Crystal  Symmetry  measured  Method  Result
Sc<sub>3</sub>Ti<sub>2</sub>Ge<sub>3</sub>  #193  -  GGA-PBE  density 5.06 g/cm³; energy above competing phases 5 meV/atom; cohesive energy 5.05 eV/atom; states at Fermi level 0.93 per eV per atom
Fe<sub>3</sub>AlO<sub>6</sub>  #146  -  GGA-PBE  density 4.92 g/cm³; energy above competing phases 49 meV/atom; cohesive energy 5.34 eV/atom
LaRhSi<sub>3</sub>  #107  -  r²SCAN  density 6.01 g/cm³; energy above competing phases -57 meV/atom; cohesive energy 5.53 eV/atom; states at Fermi level 0.35 per eV per atom
CaAlGe  #187  -  r²SCAN  density 3.39 g/cm³; energy above competing phases 42 meV/atom; cohesive energy 3.71 eV/atom; states at Fermi level 0.33 per eV per atom
Mn<sub>2</sub>CoGa  #166  -  GGA-PBE  density 8.13 g/cm³; energy above competing phases 48 meV/atom; cohesive energy 3.96 eV/atom; states at Fermi level 0.45 per eV per atom
Ti9N  C2/m  -  r²SCAN  density 4.70 g/cm³; energy above competing phases 23 meV/atom; cohesive energy 5.11 eV/atom; states at Fermi level 0.76 per eV per atom
CaMn2N2  I-4m2  -  r²SCAN  density 4.52 g/cm³; cohesive energy 4.42 eV/atom; states at Fermi level 0.173 per eV per atom
orthorhombic Cu<sub>2</sub>ZnSiS<sub>4</sub>  -  density = 3.97 g/cm³ (orthorhombic wurtz-stannite, calculated from X-ray cell)  r2SCAN+rVV10  density 4.09 g/cm³; energy above competing phases -16 meV/atom; cohesive energy 4.06 eV/atom